{"formula": "AsCuGeSe", "sg": "Pmn2₁, #31", "case": "temperature: 300", "xc": "Boltzmann equation in the hybrid HSE06", "average fractional linewidth Γ/ω at T = 300 K from the HSE06 phonon BTE [%]": 1.78, "fractional contribution of the wave-like channel to κph at T = 300 K (BTE, HSE06 force constants) [%]": 1.24}